Computed values

| Compound | Space group | Case | Method | Remark | Result | measured |
|---|---|---|---|---|---|---|
| orthorhombic Ni2FeB | Pnma, No. 62 | - | r2SCAN meta-GGA | - | largest atomic moment 2.76 μB; magnetisation 1.01 T; size of the spin polarisation at Fermi level 39 %; lead of parallel spins over the best other order 34 meV per magnetic atom | - |
| reidite (ZrSiO4) | I41/a | - | r2SCAN meta-GGA | - | net magnetic moment 0.00 μB per atom | - |
| trigonal FeAs2O6 | P-31m, No. 162 | - | derived from the RPA on the spins' coupling (on r2SCAN+U's orbitals) | too small to rank the orders | absolute difference in energy between parallel spins and the best other order by the RPA 3 meV per magnetic atom | - |
| hexagonal Co2Ge | - | - | r2SCAN meta-GGA | - | net magnetic moment 0.00 μB per atom | - |
| Magnéli phase V4O7 | - | double counting: fixed, bands: r2scan, kelvin: 600 | r2SCAN+DMFT at 600 K with a fixed double counting | - | magnetic ions' share of the states at the poorer edge of the gap by DMFT, taken as 0 if there is no gap or a wide band sets it 0.00 % | - |
| tetragonal Mg3BN3 | P4/mmm, No. 123 | - | DD-r2SCANH | - | computed band gap 1.97 eV | - |
| tetragonal In4Fe8Y | I4/mmm, No. 139 | - | r2SCAN meta-GGA | - | shear modulus 57 GPa; Young's modulus 146 GPa | - |
| Ca2Ta2O7 | Fd-3m | - | HSE06 hybrid DFT | - | computed least direct gap 3.79 eV | - |
| BaGd2NiO5 | Immm | - | r2SCAN+U | - | largest atomic moment 6.86 μB; magnetisation 0.00 T; lead of parallel spins over the best other order -22 meV per magnetic atom | - |
| hexagonal Ti5As3 | P6_3/mcm, No. 193 | - | r2SCAN meta-GGA | - | shear modulus 46 GPa; Young's modulus 124 GPa | - |
| MnNiRhIn | F-43m | (110) surface | r2SCAN meta-GGA | - | work function 4.51 eV | - |
| cubic K2TeCl6 | Fm-3m | - | r2SCAN+rVV10 | - | formation energy -1.51 eV per atom | - |
| cubic Ca3SbP | Pm-3m, No. 221 | - | AFQMC on cohesion (against r2SCAN) | - | correction by AFQMC to the cohesive energy -0.18 eV per atom | - |
| hexagonal Sn3Ti10Sb3 | P-62m, No. 189 | pair: Sb Sn | PET-OMATPES, in a cluster expansion on structures that the potential relaxed and DFT didn't | not scaled to DFT | share of antisites at 1000 K by a learned potential's cluster expansion, scaled to DFT 50 %; ordering energy by a learned potential's cluster expansion, scaled to DFT 0.0 meV per atom | - |
| rhombohedral Co17Hf2 | R-3m, No. 166 | - | PBEsol+DMFT at 600 K with a fixed double counting | - | magnetic ions' share of the states at the poorer edge of the gap by DMFT, taken as 0 if there is no gap or a wide band sets it 0.00 %; mean lasting moment of the Co atoms by DMFT 0.63 μB | - |
| Mg2ZnTe3 | Cc | - | r2SCAN+rVV10 | - | bulk modulus 42 GPa | - |
| Ba3Gd2O7 | I4/mmm | - | r2SCAN meta-GGA | - | density 6.52 g/cm³; energy above competing phases 100 meV/atom; cohesive energy 5.75 eV/atom; states at Fermi level 0.12 per eV per atom | - |
| monoclinic MnLiPO4 | Cc, No. 9 | - | the RPA on the spins' coupling (on r2SCAN+U's orbitals) | too small to rank the orders | lead of parallel spins by the RPA -3 meV per magnetic atom | - |
| wurtzite ZnTe | - | - | AFQMC on cohesion (with the RPA's size correction) | - | cohesive energy by AFQMC 2.46 eV per atom; share of the cohesive energy that comes from correlation 45 % | ZnTe (F-43m): cohesive energy 109 kcal/mol |
| Ruddlesden-Popper ZrBa2O4 | I4/mmm, No. 139 | - | r2SCAN meta-GGA | - | density 6.02 g/cm³; energy above competing phases -9 meV/atom; cohesive energy 6.38 eV/atom | - |
| Mn13Fe3 | Amm2 | (211) surface | r2SCAN meta-GGA | - | surface energy 1.94 J/m² | - |
| tetragonal KNaO2H2 | I4/mcm, No. 140 | - | r2SCAN meta-GGA | - | density 2.25 g/cm³; energy above competing phases 15 meV/atom; cohesive energy 3.47 eV/atom | - |
| rhombohedral BiLiGe3Te5 | R3m, No. 160 | - | r2SCAN+D4 | - | net magnetic moment 0.00 μB per atom | - |
| orthorhombic Co3FeGe | Cmcm, No. 63 | - | r2SCAN meta-GGA | - | shear modulus 97 GPa; Young's modulus 249 GPa | - |
| tetragonal FeNb4P | I422, No. 97 | - | r2SCAN meta-GGA | - | density 8.03 g/cm³; energy above competing phases 15 meV/atom; cohesive energy 6.12 eV/atom; states at Fermi level 0.68 per eV per atom | - |
| Ba2ZnMoO6 | Fm-3m | - | HSE06 hybrid DFT | - | computed band gap 3.63 eV | - |
| orthorhombic SiSe | Cmc2_1, No. 36 | - | r2SCAN+rVV10 | - | net magnetic moment 0.00 μB per atom | - |
| monoclinic Ru3Ca2B5 | C2, No. 5 | - | r2SCAN meta-GGA | - | net magnetic moment 0.00 μB per atom | - |
| Ti3GeN2 | P63/mmc | - | DFT (PBEsol) | - | bulk modulus 212 GPa | - |
| zinc blende CdS | - | - | G0W0 from r2SCAN, before the exciton | - | computed band gap by G0W0, before the exciton 2.36 eV | - |
| rhombohedral La5Sb4S | R-3m, No. 166 | - | r2SCAN meta-GGA | - | volume 33.2 Å³ per atom | - |
| orthorhombic V2Mg3O8 | Cmce, No. 64 | - | DD-r2SCANH | - | computed band gap 6.30 eV | optical gap 3.85 eV (fundamental absorption boundary, optical absorption) |